Simulation summary

Within HSE06 ΔSCF on r²SCAN+rVV10 geometries, a surface Ti atom (bonded to 5 O, and to N of the adsorbate; 1.5 Å below the adsorbate-free surface's top heavy atom) beside intact adsorbed pyridine on hydroxylated anatase TiO2(001), with 4.7 terminal OH per nm² (coverage 0.78 per nm²) (remark: the real surface's full reconstruction is left out; its calibration, in a metal, may not carry over; less sure for a transition metal in a compound) is found to have an EB(Ti 2p3/2) (adsorbate-free surface E_vac = 0, calibrated to one experimental line) of 463.70 eV.

Within RPBE on r²SCAN geometries, vacancy-assisted Pt migration in Mo3Al [Pm-3n, no. 223] (Mo-site substitutional–vacancy pair, vacancy also on the Mo site) (remark: not checked against measurements; an upper bound; activation energies built on it missed their lab check) is found to have an activation energy for migration in the [010] direction of 3.21 eV, an upper-bound activation energy for migration in three dimensions of 3.53 eV and a highest saddle-point energy for solute jumps, relative to the most stable solute–vacancy pair of 2.49 eV.

Fe_W in WC [P-6m2, no. 187] (chemical-potential range limited by precipitation of the pure elements or by vacancies forming spontaneously, without other compounds as competing phases) was studied in RPBE on r²SCAN geometries (remark: not checked against measurements), where its defect formation energy of dissolved Fe, W-rich chemical potentials, bulk Fe reference equals 1.96 eV and its defect formation energy of dissolved Fe, C-rich chemical potentials, bulk Fe reference equals 1.55 eV.

the intermediate in the aqueous cleavage of the Si-O bond of Si(OSiH3)(CH3)2-OSiH3 (a cluster model of a low-k organosilicate) by HF2⁻ with NH4⁺ (3 further explicit waters, etchant at 1 mol/L, its parts already together, associative path; at this point: adduct) was studied in B3LYP-D4/C-PCM, where its internuclear distance of the scissile Si–O bond to the leaving group equals 1.895 Å, its Si–F bond distance (new bond) equals 1.824 Å and its angle of the new bond relative to the bond to the leaving group equals 173 °.

Within PBEsol, a single Fe adatom at an A step (with a square microfacet) of Au(111) (remark: the same calculation in r2SCAN+rVV10 missed its lab check on metal adatoms; the adatom is metastable, as it's lower once it enters or rearranges the surface) is found to have an atomic adsorption energy at the ascending step edge, relative to the free atom (negative if bound) of -4.262 eV.

Within transition-state theory with Eckart tunneling on ωB97M-V//ωB97X-D3(BJ), the gas-phase protolysis SiH(N(CH3)2)3 + PH3 → CH3N(CH3)Si(N(CH3)2)(PH2)N(CH3)CH3 + H2 (remark: this method missed its lab check on rates) is found to have a log10 P_rxn (per collision, T = 100 °C, high-pressure limit) of -39.8, a log10 P_rxn (per collision, T = 200 °C, high-pressure limit) of -32.5, a log10 P_rxn (per collision, T = 300 °C, high-pressure limit) of -27.7 and a log10 P_rxn (per collision, T = 400 °C, high-pressure limit) of -24.2.

acac release from adsorbed SiI3OC(CH3)(CHC(CH3)(O)) to give adsorbed acac and adsorbed SiI3 on Ni/Si-terminated NiSi(010) (axes b < a < c) (acac: acetylacetonate) was studied in optB88-vdW//rev-vdW-DF2 (remark: the same calculation in rev-vdW-DF2 missed its lab check; a lower, chelated state may have been missed; it probably has a faster way to split; only an estimate, as no saddle converged), where its forward barrier Ea,fwd, referenced to the adsorbed reactant equals 0.10 eV.

Interstitial lithium atom at a pure-edge Lomer dislocation in C [Fd-3m, no. 227] (Burgers vector 1/2⟨110⟩, line along ⟨110⟩, glide plane (001), core structure: 5/7 ring, one defect per 10.1 Å of line) was studied in HSE06 on r²SCAN geometries (remark: not checked against measurements; the crystal between the cell's cores is strongly sheared), where its lowest-formation-energy charge state in the dislocation core, EF at midgap equals 0.00 e, its most stable charge state in the bulk with the Fermi level at mid-gap equals 1 e, its charge transition level ε(+1/0) at the dislocation core, relative to the bulk VBM equals 2.48 eV and its charge transition level ε(0/-1) at the dislocation core, relative to the bulk VBM equals 3.01 eV.

Within HSE06//r²SCAN+rVV10, the removal of one surface atom as HfF4(g) on fluorinated monoclinic HfO2(001), with 7.6 bridging F per nm², after replacing 0.9 O per nm² by 2 F each (1.05 nm² cell) (remark: not checked against measurements; a rebuilt layer, which a real surface needn't reach; an upper bound; the starting surface has a lower form) is found to have an energy cost of removal at the easiest site found, with any ligands abstracted from the surface of 4.10 eV.

Within HISS, one Cl atom replacing one O atom in amorphous In-Zn oxide (In:Zn atomic ratio 2:1) (substitutional on O, original coordination Zn 1.87 Å / In 2.04 Å / Zn 2.05 Å) (remark: a learned potential made the glass; not checked against measurements; one site in one model; one of its charges may have a lower form; includes a lasting rearrangement of the glass) is found to have a (+1/-1) charge transition level below the CBM of -0.49 eV.

Within HSE06 on r²SCAN geometries (VASP), Zn on Cd's site at the I2 stacking fault on (0001) in CdSe [P63mc] (charge 0, relative to its site in the bulk) (remark: not checked against measurements) is found to have a site energy at 0.4 Å from the fault center toward the cation face (cubic stacking) of -0.003 eV and a site energy E_site in cubic (ABC) stacking at a distance of 3.1 Å from the central plane of the fault in the anion-face direction of -0.001 eV.

An O atom (bonded to 2 In and 2 Zn; 3.68 Å from the defect) at interstitial H (charge -1; as a hydroxyl; nearest metals Zn at 2.2 Å, In at 2.4 Å, Zn at 2.4 Å, Zn at 2.7 Å and Zn at 3.0 Å) in amorphous mixed oxide of indium, gallium and zinc in the atomic proportions 1:1:2 was studied in HSE06 on r²SCAN geometries (remark: such values missed their lab check; a learned potential made the glass; it may ionize in a larger cell; metals trap two of the electrons, and in HSE06 such forms are almost never as stable as charge +1), where its electric quadrupole coupling constant C_Q of the O-17 nucleus equals -3.89 MHz.

Within harmonic transition-state theory on rev-vdW-DF2, the splitting of surface-bound SiH3N(CH3)2 into surface-bound SiH2N(CH3)2 and one hydrogen adatom on the molybdenum/silicon-terminated (110) face of tetragonal MoSi2 (remark: this method missed its lab check on barriers) is found to have a log10 of the forward rate coefficient in s⁻¹ at 200 °C of 9.8, a log10 of the forward rate coefficient in s⁻¹ at 300 °C of 10.2, a log10 of the forward rate coefficient in s⁻¹ at 400 °C of 10.4, a log10 kb (s⁻¹ per site, unit coverages) at 300 °C of 9.2 and a log10 of the reaction probability per gas-surface collision at 300 °C of 0.0.

Within r²SCAN+rVV10//rev-vdW-DF2, HI adsorbed on Co/Si-terminated CoSi(100) precovered with 6.0 I per nm² (1.17 nm² cell) (remark: the same calculation in rev-vdW-DF2 missed its lab check on clean surfaces; the slab's lower magnetic state isn't used; it binds differently on the clean surface) is found to have a ΔΔE_ads vs. clean surface (positive = weaker binding) of 0.49 eV.

the reaction chd* → cyclo[CH2CHCHCHCHCH]* + H* on Ir(111) precovered with 1.9 (EtCp) per nm² (1.61 nm² cell, chd: 1,3-cyclohexadiene) was studied in RPBE//rev-vdW-DF2 (remark: any barrier to entering the layer is left out), where its Ea,app (from the gas-phase reactant) equals 0.29 eV.

the reaction Ru(tmm)(CO)3* → Ru(CO)3* + tmm* on Ru(10-15) precovered with 8.9 O per nm² (1.69 nm² cell, tmm: trimethylenemethane) was studied in harmonic transition-state theory on optB88-vdW//rev-vdW-DF2 (remark: the same calculation in rev-vdW-DF2 missed its lab check on clean surfaces' barriers; the layer has a lower arrangement that the search missed; the layer rearranges into a higher form than its reference, and a lower one may exist; the search may have missed a lower arrangement of the layer; may be too fast, as any rise to the separated fragments isn't counted), where its log10(reaction probability per collision from the gas) at 300 °C, site blocking by the layer ignored equals 0.0.

Within G0W0@ωB97X-D3(BJ)//ωB97X-D3(BJ), gaseous TaCl4(OPh) (name: tetrachloro(phenoxo)tantalum) (remark: not checked against measurements) is found to have a binding energy of occupied level 1, counted from the highest, with levels of like energy grouped of 9.1 eV, a binding energy of occupied level 2, counted from the highest, with levels of like energy grouped of 9.7 eV, a binding energy of occupied level 3, counted from the highest, with levels of like energy grouped of 11.1 eV, a binding energy of occupied level 4, counted from the highest, with levels of like energy grouped of 11.6 eV, a binding energy of occupied level 5, counted from the highest, with levels of like energy grouped of 12.0 eV and a binding energy of occupied level 6, counted from the highest, with levels of like energy grouped of 12.0 eV.

Within G0W0@r²SCAN + r²SCAN relaxation energies, Co_i in ordered Ga0.25Al0.75P [P-43m, no. 215] (atomically ordered alloy) (remark: a lower state may be missing; less sure for a partly filled d or f shell; not converged with the cell's size; not checked against measurements) is found to have a (0/-1) charge transition level above the VBM of 2.32 eV.

Pd_Pb in Pb2ZrTiO6 [R3m, no. 160] (at the 3a Wyckoff position with 9 O nearest neighbours, average distance 2.77 Å) was studied in r²SCAN with HSE06 band edges + a polaron self-interaction correction (remark: a lower state may be missing; less sure for a partly filled d or f shell; the host's gap is unsure), where its (+1/0) charge transition level above the VBM equals 0.79 eV and its (+1/0) charge transition level below the CBM equals 3.09 eV.

Within TASK, a Ga vacancy with added 2 H near the interface of Si3N4 on the polar faces of Al0.25Ga0.75N (3.2 Å from interface 1 on the Al0.25Ga0.75N side, metal-face Al0.25Ga0.75N(0001) in contact with Si3N4) (remark: one site in one model; one charge is only metastable; the same calculation in HSE06 missed its lab check) is found to have a (+2/+1) charge transition level above the VBM of Al0.25Ga0.75N of -0.16 eV and a (+1/0) charge transition level above the VBM of Al0.25Ga0.75N of -0.21 eV.

Interstitial K in HfZrO4 [Cmmm] was studied in r²SCAN with HSE06 band edges (remark: a lower state may be missing; the carriers may be the host's own; a further charge may be stable), where its maximum stable charge state equals 1 e and its lowest stable charge state q equals 0.00 e.

Within RPBE//r²SCAN+rVV10, the ligand transfer F* + Al(CH3)3 → CH3* + AlF(CH3)2, which hands CH3 to a top Al atom (originally bonded to 3 O and 3 F; already with 1 CH3 in place of as many F) on fluorinated α-Al2O3(0001), with 15.3 F per nm² (1.37 nm² cell) (remark: r2SCAN+rVV10 missed its lab check on barriers; a surface atom is also pulled from its site; other bonds change too) is found to have an intrinsic barrier from the adsorbed state of 2.31 eV, a transition-state energy vs. reactants at infinite separation of 2.57 eV and a reverse barrier from the adsorbed products of 1.95 eV.

subsurface interstitial H under the W(100) surface (1.2 H atoms/nm², most stable site 2.15 to 4.3 Å deep) was studied in rev-vdW-DF2, where its maximum host-atom displacement equals 0.09 Å and its host-lattice distortion energy E_dist equals 0.21 eV.

Mg_Ga in luzonite-type Ga0.75Al0.25As (ordered phase of the alloy, optimal growth conditions for incorporation, chemical potentials of -1.28 eV (Mg) and -0.85 eV (Ga) relative to their elemental references) was studied in r²SCAN with HSE06 band edges (remark: not checked against measurements), where its formation energy in the -1 charge state with the Fermi level at the valence band maximum equals 1.17 eV and its defect formation energy at mid-gap equals 0.34 eV.